Calculated properties

HfWS4 [P21] by WC => calculated band gap E_g 0.0 eV
PbGe2Se2Te [Cm] by r2SCAN meta-GGA => calculated band gap E_g 0.5 eV
cubic barium hexafluorostannate (BaSnF6) [Fm-3m, #225], (001) slab, 4.5 Å film by HSE06 hybrid DFT => calculated band gap E_g 7.7 eV
MnFe7 [I4/mmm], (100) surface, 9.9 Å film by DFT (PBEsol) => calculated band gap E_g 0.0 eV
SrAuIn [Pnma], (100) surface, 15.3 Å film by HSE06 hybrid DFT => calculated band gap E_g 0.0 eV
(11-20) trigonal CuLiNaF6 surface [P312, #149], 7.5 Å film by HSE03 => calculated band gap E_g 0.5 eV
Ni4Zn3Ge [I4/mmm] by DFT-LDA => calculated band gap E_g 0.0 eV
monoclinic InAlBr6 [C2, #5] by HSE06+D3 => calculated band gap E_g 4.0 eV